First-principles data

formula & space group & case & expt. & functional & remark & result \\
\hline
Cs₅CuBi₂ & R3̄m & - & - & r2SCAN & - & lattice constant a 6.564 Å; lattice constant c 30.14 Å \\
BeSiSb2 & I-42d & (110) surface, 12.3 Å film & - & LDA & - & electron affinity 4.83 eV \\
CsAsH & C2/m & neutral H vacancy, 54-atom cell & - & r2SCAN & - & mean outward shift of the defect site's first shell of neighbours -0.161 Å; largest shift of a host atom 0.176 Å \\
Y₂Pt₃CuGe₄ & P4̄m2 & - & - & r²SCAN+SOC & - & density of states within about 0.4 eV of the Fermi level 0.398 states/eV per atom \\
NiO2 & R-3m & sheet, 2 layers & - & LAK & - & electron affinity 7.02 eV \\
Ag3AuIn4O8 & R-3m & - & - & HSE06 & - & volume 14.8 Å³/atom \\
Ba₂CaAl₂As₄ & P1̄ & germanium dopant on an aluminum site, sublattice concentration 1/8 & - & r2SCAN & - & lattice constant a 4.198 Å; lattice constant b 7.776 Å; lattice constant c 8.246 Å; mean distance from the doped site to its 4 nearest neighbours 2.574 Å; change in volume per atom 0.422 % \\
Hf₂ZrC₂N & P3m1 & - & - & HSE06 & - & calculated band gap 0.00 eV \\
gamma′-Ni₃Al & - & rhodium dopant on an aluminum site, sublattice concentration 1/8 & - & HSE06 & doubtful & substitution energy 2.13 eV \\
HfTi3Bi2P2 & P3m1 & (11-20) surface, 7.3 Å film & - & PBEsol & - & work function 4.20 eV \\
HfCuSn & I4/mmm & bismuth dopant on a tin site, sublattice concentration 1/10 & - & r²SCAN+rVV10 & - & substitution energy 0.75 eV \\
BaHfP₂ & C2/m & - & - & r2SCAN & - & bulk modulus 77 GPa \\
InGa₃P₃Sb & P3m1 & zinc dopant on a gallium site (next to 1 P and 3 Sb), sublattice concentration 1/12 & - & PBEsol & doubtful: the moment doesn't fit the electron count, so bands are partly filled on this k-mesh & net spin moment of the cell 0.587 μB; largest spin moment on one atom 0.065 μB \\
SrSn2Te3 & P-3m1 & (11-20) surface, 11.3 Å film & - & revTPSS & doubtful: it includes the strain energy of another functional's geometry & surface energy 0.43 J/m2 \\
EuCuGa2 & Cmcm & - & - & HSE06 & - & density of states within about 0.4 eV of the Fermi level 0.348 states/eV per atom; spin polarisation near the Fermi level 1.13 %; largest spin moment on one atom 6.971 μB \\
Zr₂MoRh(110) surface & Fm3̄m & d_slab = 9.2 Å & - & HSE06 & doubtful: it includes the strain energy of another functional's geometry & surface energy 2.30 J/m2 \\
MgAl2O4 & Cmcm & Ru substituting for Al, 1 in 12 & - & r2SCAN & - & net spin moment of the cell 1 μB; largest spin moment on one atom 0.678 μB \\
Na₂AcYS₄ & P2/m & neutral vacancy on the sulfur sublattice (next to 1 Ac, 3 Na and 2 Y), calculated in a cell of 32 atoms & - & r2SCAN & - & mean outward shift of the defect site's first shell of neighbours 0.004 Å; largest shift of a host atom 0.061 Å \\
RuCoGaSi & F4̄3m & neutral vacancy on the cobalt sublattice, calculated in a cell of 32 atoms & - & r2SCAN & - & mean outward shift of the defect site's first shell of neighbours -0.093 Å; largest shift of a host atom 0.139 Å \\
MgSbSe₂I(010) surface & C2/m & d_slab = 4.0 Å & - & EV93 & - & electron affinity 3.43 eV \\
zircon (ZrSiO₄) & - & selenium dopant on an oxygen site, sublattice concentration 1/32 & undoped ZrSiO4 (body-centred tetragonal, I41/amd): band gap = 6.5 eV (approximate experimental value) & r2SCAN & doubtful: the cell isn't fully relaxed & calculated widest gap near the Fermi level 3.605 eV; calculated gap between filled and empty levels 3.605 eV \\
24R-SiC & R3m & gallium dopant on a silicon site (site 3 of 8), dopant: Ga, 12.5% & - & SOGGA11 & doubtful & net spin moment of the cell 0.153 μB; largest spin moment on one atom 0.066 μB \\
KLiO & Cmce & (001) surface, 6.4 Å film & - & HSE06 & - & surface energy 0.75 J/m2 \\
Pb3Zn2S2Te3 & Cm & (010) surface, 4.1 Å film & - & HSE06 & - & ionization potential 5.47 eV \\
CuBC₄N₄ & P4̄3m & nickel dopant on a boron site, sublattice concentration 1/4 & - & r2SCAN & - & net spin moment of the cell 1 μB; largest spin moment on one atom 0.206 μB \\
YHfPt6 & P4/mmm & neutral Y vacancy, 32-atom cell & - & r2SCAN & - & density of states within about 0.4 eV of the Fermi level 0.621 states/eV per atom \\
Ba₃SrIr₂O₉ & P3̄m1 & - & - & MACE-MPA-0 (machine-learned potential) & - & bulk modulus 79 GPa \\
NiZn2Al6 & P-62m & (10-10) surface, 6.0 Å film & - & HSE06 & - & calculated band gap 0.00 eV \\
ZnO₂ & Pa3̄ & indium dopant on a zinc site, sublattice concentration 1/16 & - & r²SCAN+D4 & - & net spin moment of the cell 1 μB; largest spin moment on one atom 0.462 μB \\
ZnTe & - & - & band gap = 2.26 eV (cubic, 300 K) & HSE06 & - & calculated widest gap near the Fermi level 2.220 eV; calculated gap between filled and empty levels 2.220 eV \\
Cu₃GeO₄(010) surface & Pmn2₁ & d_slab = 10.9 Å & - & PBEsol & doubtful: the average over energy may be far from the value at the Fermi level itself, and can even change the other way & density of states within about 0.2 eV of the Fermi level 0.532 states/eV per atom \\
HfTi₃Cu₂(110) surface & P4mm & d_slab = 8.4 Å & - & r²SCAN+SOC & - & work function 4.03 eV \\